DFT results

| Crystal | Symmetry | Functional | Result |
|---|---|---|---|
| LaP₃Sr₃ | P2₁3, No. 198 | HSE06 with spin–orbit coupling | undoped Seebeck coefficient (900 K) 561 μV/K |
| La2Cu2O5 | C2/m | r²SCAN and HSE06 | static permittivity 16.1 |